Crystal	Symmetry	Theory	Remark	ω_max(Γ) [1/cm]
Sr2Te3	P-1	PET-MAD-S 1.6 (machine-learned potential)	without LO-TO splitting	133
Ca2NCl	R-3m	vdW-DF2	without LO-TO splitting	423